Simulation summary

## amorphous HfO2 with 6.7 OH per nm², reaction O-H* + Hf(NMe2)4 → O-Hf(NMe2)3* + HNMe2 (Hf(NMe2)4 = tetrakis(dimethylamido)hafnium) at a full inhibitor layer of hexamethyldisilazane (bound by SiMe3(NHSiMe3) + H* → SiC3H9* + SiC3H11N; 2.5 per nm²), less one molecule per cell,, 1.19 nm² cell
rev-vdW-DF2//r2SCAN+rVV10 results
remark: not checked against measurements; one patch of a glass that a learned potential made; the separated products may be too high
overall reaction energy, separated reactants to separated products: -1.14 eV

## breakdown of CH3N(CH)CH already adsorbed on Al/Ir-terminated IrAl(110) into CH3NCH* and CH*
harmonic transition-state theory on RPBE//rev-vdW-DF2 results
log10 k_fwd (s⁻¹) at 200 °C: -3.5
log10 k_fwd (s⁻¹) at 300 °C: -0.6
log10 k_fwd (s⁻¹) at 400 °C: 1.4
log10 of the site-normalized backward rate constant in s⁻¹ at unit coverages, 300 °C: 2.3

## WS2 (2H polytype, P63/mmc) containing 7.7×10²⁰ Cl atoms per cm³ on 2.08% of its S lattice sites, layered bulk crystal, periodic neutral dopants, pristine r2SCAN+rVV10 cell, no SOC
TASK on r2SCAN+rVV10 geometries results
remark: not checked against measurements; its carriers are neither clearly free nor bound
net magnetic moment per dopant: 0.75 Bohr magnetons
atom-resolved magnetic moment M(Cl): 0.03 Bohr magnetons
local magnetic moment on the neighbors of Cl: 0.53 Bohr magnetons

## amorphous form of InGaZnO4, O atom (bonded to 2 In and 2 Zn; 2.86 Å from the defect) at an O vacancy holding one H (charge +1; as H on metal; the missing O was bonded to 1 In, 1 Ga and 2 Zn; nearest metals Zn at 2.1 Å, Ga at 2.1 Å, In at 2.1 Å, Zn at 2.3 Å and Zn at 3.3 Å)
HSE06 on r2SCAN geometries results
remark: such values missed their lab check; a learned potential made the glass; the sign means little, as η is near 1
electric quadrupole coupling constant C_Q of the O-17 nucleus: -2.02 MHz

## clean (111)-oriented platinum surface, one impact of a neutral 6.8 eV Xe atom, 45° off-normal incidence, aimed along a line 1.31 Å from one top-layer Pt atom and 1.61 Å from another, substrate temperature 0 K, depths relative to the highest substrate atom, negative above it
r2SCAN molecular dynamics results
remark: one trajectory, not a mean
ΔE_pot(t = 1.3 fs): -0.07 eV
ΔE_pot(t = 24 fs): -0.11 eV
ΔE_pot(t = 44.4 fs): -0.12 eV
ΔE_pot(t = 64.8 fs): 0.02 eV
ΔE_pot(t = 85.7 fs): 0.65 eV
ΔE_pot(t = 108.4 fs): 1.82 eV

## h-boron nitride (P63/mmc), Al interstitial
r2SCAN+rVV10 with HSE06 band edges results
remark: a lower state may be missing; an unsure finite-size correction; such peaks were too low in GaN
luminescence band maximum for radiative capture of an electron by the defect with charge +3: 2.53 eV

## sinoite (disilicon dinitride oxide), O-vacancy pair (O_N–V_N), charge +1, spin 1/2, about C1 symmetry, nucleus: Si with 1 O at 1.61 Å and 2 N at 1.70 to 1.72 Å, with the most spin
DD-PBE0 on HSE06 geometries results
remark: this charge is never the stable one; the isotropic part lacks core polarization
²⁹Si isotropic hyperfine coupling constant: -370 MHz
anisotropic ²⁹Si hyperfine constant b (A∥ = a + 2b): -34.0 MHz

## m-zirconia, Os substituting for Zr, overall spin moment 0 μB when the defect charge is -2, 1 μB when it is -3, metastable arrangement when it is -2
DD-r2SCAN results
remark: a lower electronic state was found; one charge is never the lowest (negative U); from an extrapolated curve; such values missed their lab check
lattice relaxation energy in charge state -3, starting from the relaxed structure of charge state -2: 3.06 eV

## bare GaN(10-10), etch step NF3(g) → 3 F (each on 1 Ga) + N (on 1 N), which frees N2 (NF3 breaking its N-F bond), 0.99 nm² cell
transition-state theory on rev-vdW-DF2//r2SCAN+rVV10 results
remark: not checked against measurements
log10(r/s⁻¹) for barrier crossing per vacant site from the gas at 1 Torr and 250 °C: 4.3
log10(r/s⁻¹) for barrier crossing per vacant site from the gas at 1 Torr and 600 °C: 3.8

## clean (100)-oriented TiN surface, C atom (bonded to 3 H and C; one of 3 alike) of intact adsorbed AlEt3, areal coverage of 0.86 per square nanometer
PBEsol ΔSCF on r2SCAN+rVV10 geometries results
remark: not checked against measurements; the hole is probably overscreened in this small cell
core-level C 1s binding-energy shift (relative to C bonded to 3 H and C in gaseous AlEt3, after adding the adsorbate-free surface's work function): -1.94 eV

## α-germanium, C-H pair (C_Ge–H_i), at the measured lattice, charge -1, C3v symmetry, atom: the defect's H, with 1 C as neighbours
r²SCAN results
largest eigenvalue of the on-site force-constant matrix (all other atoms held fixed): 29.2 eV/Å²
on-site force constant along the intermediate principal axis (all other atoms fixed): 4.03 eV/Å²
smallest eigenvalue of the on-site force-constant matrix with all other atoms held fixed: 4.03 eV/Å²
H − D isotopic difference in harmonic zero-point vibrational energy (ZPVE): 87 meV

## W (110), bare, reaction Ta(NtBu)(NMe2)3 → Ta(NtBu)(NMe2)2* + NMe2* (Ta(NtBu)(NMe2)3 = (tert-butylimido)tris(dimethylamido)tantalum) at a full inhibitor layer of butanethiol (bound by BuSH → C4H9* + S* + ½ H2; 2.7 per nm²), 1.48 nm² periodic slab model
r2SCAN+rVV10 results
remark: the inhibitors move aside, over an unknown barrier
reacting Ta-N distance at the transition state: 3.10 angstrom
reacting N-W distance at the transition state: 2.11 angstrom

## Ti(NMe2)4 adsorbed on bare anatase TiO2(101), coverage 0.52 per nm², intact
r2SCAN+rVV10 results
remark: partly dissociated, with a bond stretched by over 18%; at best metastable, as a reacted form is lower in r2SCAN+rVV10
length of the shortest adsorbate-to-surface Ti-O bond: 2.17 angstrom
length of the shortest adsorbate-to-surface N-Ti bond: 2.09 angstrom
largest change in d(Ti–N) from the free to the adsorbed molecule: 0.377 angstrom
largest change in d(C–N) from the free to the adsorbed molecule: 0.029 angstrom
largest change in d(C–H) from the free to the adsorbed molecule: -0.013 angstrom

## gas-phase ion-pair formation e⁻ + SiEt3 → SiEt2⁻ + C2H5⁺ + e⁻
r2SCAN-D4//ωB97X-D3(BJ) results
remark: not checked against measurements
thermodynamic threshold (T = 0 K): 10.09 eV

## dimerized Si(100) (2×1) fully covered by OH/H pairs, one per dimer, with the OH groups in line along one side of the row, C atom (bonded to 3 H and Al; one of 2 alike) of intact adsorbed AlMe2Cl, areal coverage of 0.85 per square nanometer
r2SCAN ΔSCF on r2SCAN+rVV10 geometries results
remark: its lab check passed, but had no case like this
carbon 1s ionisation energy referred to the adsorbate-free surface's vacuum level after calibration against a single measured line: 287.87 eV

## decomposition AlCl2F* → AlCl2* + F* over Al-terminated γ-TiAl(110)
harmonic transition-state theory on rev-vdW-DF2 results
remark: this method missed its lab check on barriers
log10 k_fwd (s⁻¹) at 200 °C: 7.1
log10 k_fwd (s⁻¹) at 300 °C: 8.1
log10 k_fwd (s⁻¹) at 400 °C: 8.9
log10 of the site-normalized backward rate constant in s⁻¹ at unit coverages, 300 °C: 10.8
reactive sticking coefficient at 300 °C (log10): 0.0

## the Σ3 (44-5)/(-2-27)[1-10] asymmetric tilt grain boundary in CsCl-type RuAl
RPBE results
remark: not checked against measurements
grain boundary energy: 0.831 J m⁻²

## H atom transfer from adsorbed CH2NH2 to the Si-terminated CoSi2(111) surface, leaving CH2NH*
harmonic transition-state theory on r2SCAN+rVV10//rev-vdW-DF2 results
remark: the same calculation in rev-vdW-DF2 missed its lab check on barriers
log10 k_fwd (s⁻¹) at 200 °C: 2.9
log10 k_fwd (s⁻¹) at 300 °C: 4.6
log10 k_fwd (s⁻¹) at 400 °C: 5.9
log10 of the site-normalized backward rate constant in s⁻¹ at unit coverages, 300 °C: 0.2

## Si on Ti's site in a stack of monoclinic HfO2(010) between TiN(001) electrodes with 3.7 more O per nm², in the electrode's outer plane at interface 1, at a site bonded to 5 N + 1 O, 9.4×10¹³ per cm²
LAK results
remark: one site in one model; only its sign was checked against measurements
change in electron barrier height, ΔΦB,n (positive = higher EWF): -0.08 eV

## N-adsorbed IrSi(011) (Si termination, axis order b < a < c), periodic surface cell of 1.57 square nanometres
r2SCAN+rVV10//rev-vdW-DF2 results
remark: not checked against measurements; the surface itself rearranges; at best metastable in rev-vdW-DF2; the thin slab's top layer has slid
E_form per adsorbate (mean, 10.2 nm⁻², N2(g) reference): 0.56 eV
E_form per adsorbate (mean, 11.4 nm⁻², N2(g) reference): 0.58 eV

## amorphous InGaZnO_x (In/Ga/Zn molar ratio 1/3/2), Ga atom (bonded to 4 O; 3.80 Å from the defect) at an O vacancy holding one H (charge -1; as H on metal; the missing O was bonded to 1 Ga and 3 Zn; nearest metals Ga at 1.6 Å, Zn at 1.6 Å, Ga at 2.0 Å, Ga at 3.2 Å and Ga at 3.3 Å)
HSE06 on r2SCAN geometries results
remark: such values missed their lab check; a learned potential made the glass; it may ionize in a larger cell; metals trap two of the electrons, and in HSE06 such forms are almost never as stable as charge +1; the sign means little, as η is near 1
⁷¹Ga quadrupolar coupling constant C_Q: -17.5 MHz

## bare (111)-oriented iridium surface, C atom (bonded to 3 H and N; one of 6 alike) of intact adsorbed ZrCp(NMe2)3, areal coverage of 0.98 per square nanometer
r2SCAN ΔSCF on r2SCAN+rVV10 geometries results
remark: not checked against measurements; at best metastable, as a reacted form is lower
ΔBE(C 1s) vs. C bonded to 3 H and N in CpZr(NMe2)3(g), after adding the work function Φ of the adsorbate-free surface: -0.05 eV
initial-state part of the C 1s shift (relative to C bonded to 3 H and N in gaseous ZrCp(NMe2)3, after adding the adsorbate-free surface's work function): 2.38 eV
final-state (screening) part of the C 1s shift (relative to C bonded to 3 H and N in gaseous ZrCp(NMe2)3, after adding the adsorbate-free surface's work function): -2.43 eV

## an O vacancy in amorphous Ga-Zn oxide (Ga:Zn = 5:1), Fermi level at the conduction band minimum, against ½O2
HSE results
remark: a learned potential made the glass; not checked against measurements
σ of the defect formation energy E^f over all sampled sites for q = +2: 0.51 eV
σ of the defect formation energy E^f over all sampled sites for q = 0: 0.37 eV

## tantalum (Ta) (Im-3m), free-standing [111] nanowire (d = 0.98 nm), 12-atom repeat unit
RPBE on rescaled r2SCAN geometries results
remark: functionals differ widely on its moments
density of states at the Fermi level: 1.28 states/(eV atom)